Computed values

Q: What does ωB97X-D3(BJ) give for gaseous InCl(OH2)⁻ (doublet, in loosely held pieces, anion of: aquachloroindium)?
A: The Hirshfeld charge on In is -0.35 e, the Hirshfeld charge on Cl is -0.48 e, the Hirshfeld N_α − N_β for the In atom is 0.87 and the Hirshfeld N_α − N_β for the Cl atom is 0.04.